DFT results

Q: What does rev-vdW-DF2 give for CH3C(CH2)NCCH3 adsorbed on Co/Si-terminated CoSi2(110) (remark: the surface itself rearranges)?
A: The minimum bond length from adsorbed-species carbon to surface silicon is 1.91 Å, the minimum bond length from adsorbed-species nitrogen to surface cobalt is 2.08 Å, the longest C-C bond length in the adsorbate is 1.52 Å and the d<sub>max</sub>(C-N) within the adsorbate is 1.47 Å.